Simulation summary

- MoRu2IrAl2 [I4mm]: vdW-DF-cx formation energy -0.54 eV per atom
- NaLiZnSnSe4 [Pc]: HSE06 formation energy -0.89 eV per atom
- ordered TaAl0.25Ga0.75B [Cm, #8]: SCAN (remark: doubtful: it includes the strain energy of another functional's geometry) formation energy -0.41 eV per atom
- Al2OY6 [Fm-3m, #225]: SCAN+rVV10 formation energy -0.91 eV per atom
- Li2MgZnAs2 [P-4m2], 1 + 1 superlattice: PBEsol formation energy -0.60 eV per atom
- CaPdCuZn [R3m]: WC formation energy -0.39 eV per atom
- Cu2GeSSe2 [Imm2, #44]: r2SCAN formation energy -0.32 eV per atom
- Pd2TiZn [I4/mmm, #139]: revTPSS formation energy -0.64 eV per atom
- Lu4N2SeTe2 [C2/m, #12]: vdW-DF-C09 (remark: doubtful: it includes the strain energy of another functional's geometry) formation energy -1.77 eV per atom
- GaNbPd [P63/mmc, #194]: r2SCAN formation energy -0.46 eV per atom
- C3OV4 [Cmmm, #65]: PBEsol formation energy -0.90 eV per atom
- AgAl6MgZn4 [C2/m, #12]: PBEsol formation energy 0.02 eV per atom
- Pb2CGe [P3m1]: PBEsol+D3(BJ) (remark: doubtful: it includes the strain energy of another functional's geometry) formation energy 1.10 eV per atom
- LaRu3Ta2 [P4/mmm, #123]: PET-OMAD-S (machine-learned potential) formation energy -0.37 eV per atom
- HfMg3N6Ti2 [C2/m, #12]: WC (remark: doubtful: it includes the strain energy of another functional's geometry) formation energy -1.46 eV per atom
- CHf3N3Zr [P4/mmm, #123]: PBEsol formation energy -1.68 eV per atom
- AsB2In3Sb4 [R3m, #160]: r2SCAN formation energy 0.20 eV per atom
- ordered Ga0.4Sc0.6N [R3m, #160]: r²SCAN+D3(BJ)-ATM (remark: doubtful: it includes the strain energy of another functional's geometry) formation energy -1.33 eV per atom
- CZr3 [Immm, #71]: SCAN+rVV10 (remark: doubtful: it includes the strain energy of another functional's geometry) formation energy -0.50 eV per atom
- Ta5Re [P4/mmm]: SevenNet-l3i5 (machine-learned potential) formation energy -0.17 eV per atom
- Fe2Mg3MnPt6 [Cmmm, #65]: LDA (remark: not the ground state; doubtful: it includes the strain energy of another functional's geometry) formation energy -0.43 eV per atom
- ordered LaHf0.5Zr0.5Ge [Immm, #71]: r2SCAN formation energy -0.69 eV per atom
- As3CuHf2 [P-4m2, #115]: N12 formation energy -0.71 eV per atom
- BiCaO6P [P312, #149]: PBEsol formation energy -1.87 eV per atom
- As2In4NP [P-42m, #111]: r2SCAN formation energy -0.18 eV per atom
- NbSi2Zr2 [P4/mbm, #127]: mBEEF formation energy -0.85 eV per atom
- MgZn4Se4Te [Imm2]: PBEsol formation energy -0.71 eV per atom
- InOSn3 [Pm-3m, #221]: r2SCAN formation energy -0.15 eV per atom
- ordered MgSn0.5Ge0.5S3 [R3, #146]: MS2 (remark: doubtful: it includes the strain energy of another functional's geometry) formation energy -0.81 eV per atom
- Co2Ge2Si [P-3m1, #164]: SCAN+rVV10 formation energy -0.21 eV per atom
- BiLiSr [P63/mmc, #194]: HSE06 formation energy -0.96 eV per atom
- Ag2GeSeTe2 [Cmc21, #36]: PBEsol formation energy -0.05 eV per atom